First-principles data

According to PBEsol+DMFT, a Zn_Fe center in calcite-type FeBO3 (1 in every 8 substituted) has a long-time d-shell moment in the paramagnet (maximum over sites) of 4.706 Bohr magnetons and a largest instantaneous d-shell magnetic moment of 4.733 Bohr magnetons.
According to PBEsol+DMFT, a Rh_Mg center in cubic Mg2Ge (dopant: Rh, 12.5%) has a long-time d-shell moment in the paramagnet (maximum over sites) of 0.131 Bohr magnetons and a largest instantaneous d-shell magnetic moment of 1.134 Bohr magnetons.
At the PBEsol+DMFT level, the (11-20) surface of MnPtAl (P63/mmc) (8.6 Å film) shows a long-time d-shell moment in the paramagnet (maximum over sites) of 3.669 Bohr magnetons and a largest instantaneous d-shell magnetic moment of 3.790 Bohr magnetons.
According to PBEsol+DMFT, Ag substituting for Li in Li3LaNb4O12 (Im-3) (1 in 6) has a long-time d-shell moment in the paramagnet (maximum over sites) of 0.127 Bohr magnetons and a largest instantaneous d-shell magnetic moment of 1.418 Bohr magnetons.
According to PBEsol+DMFT, ZrNiSi (P4/nmm) has a long-time d-shell moment in the paramagnet (maximum over sites) of 0.108 Bohr magnetons, a largest instantaneous d-shell magnetic moment of 0.999 Bohr magnetons and a quasiparticle mass enhancement of 1.225.
According to PBEsol+DMFT, a Pd_Mo center in tetragonal BaMoO4 (1 in every 4 substituted) has a long-time d-shell moment in the paramagnet (maximum over sites) of 0.037 Bohr magnetons and a largest instantaneous d-shell magnetic moment of 1.298 Bohr magnetons.
At the PBEsol+DMFT level, a N_O center in SrB2MnO6 (R-3) (1 in every 24 substituted) shows a long-time d-shell moment in the paramagnet (maximum over sites) of 2.992 Bohr magnetons and a largest instantaneous d-shell magnetic moment of 3.181 Bohr magnetons.
According to PBEsol+DMFT, a (11-20)-oriented Fe5Si surface (P-3m1) (3.9-Å-thick slab) has a long-time d-shell moment in the paramagnet (maximum over sites) of 2.167 Bohr magnetons and a largest instantaneous d-shell magnetic moment of 2.543 Bohr magnetons.
At the PBEsol+DMFT level, a neutral Mn vacancy in MnAu5Cu (P4/mmm) (28-atom cell) shows a long-time d-shell moment in the paramagnet (maximum over sites) of 4.069 Bohr magnetons and a largest instantaneous d-shell magnetic moment of 4.136 Bohr magnetons.
According to PBEsol+DMFT, the (100) surface of Co2Ni8Zn (C2/m) (6.1 Å film) has a long-time d-shell moment in the paramagnet (maximum over sites) of 1.714 Bohr magnetons, a largest instantaneous d-shell magnetic moment of 1.904 Bohr magnetons and a quasiparticle mass enhancement of 4.020.
According to PBEsol+DMFT, a (100)-oriented film of CrP (ca. 9 Å thick, outermost chromium exchanged for molybdenum) has a long-time d-shell moment in the paramagnet (maximum over sites) of 0.400 Bohr magnetons, a largest instantaneous d-shell magnetic moment of 1.940 Bohr magnetons and a quasiparticle mass enhancement of 1.272.
According to PBEsol+DMFT, B2 NiMn (Pm-3m) has a long-time d-shell moment in the paramagnet (maximum over sites) of 3.638 Bohr magnetons and a largest instantaneous d-shell magnetic moment of 3.771 Bohr magnetons.
According to PBEsol+DMFT, Zr4NiGe (I422) has a long-time d-shell moment in the paramagnet (maximum over sites) of 0.070 Bohr magnetons, a largest instantaneous d-shell magnetic moment of 1.047 Bohr magnetons and a quasiparticle mass enhancement of 1.044.
At the PBEsol+DMFT level, a V_Fe× center in FeZnSn2O6 (R3) (calculated in a cell of 40 atoms) shows a long-time d-shell moment in the paramagnet (maximum over sites) of 4.790 Bohr magnetons and a largest instantaneous d-shell magnetic moment of 4.811 Bohr magnetons.
At the PBEsol+DMFT level, ScFe6Ge4 (R-3m) (remark: not the ground state) shows a long-time d-shell moment in the paramagnet (maximum over sites) of 1.559 Bohr magnetons, a largest instantaneous d-shell magnetic moment of 2.223 Bohr magnetons and a quasiparticle mass enhancement of 3.692.
At the PBEsol+DMFT level, CaPd2Au4 (I4/mmm) shows a long-time d-shell moment in the paramagnet (maximum over sites) of 0.017 Bohr magnetons, a largest instantaneous d-shell magnetic moment of 0.617 Bohr magnetons and a quasiparticle mass enhancement of 1.018.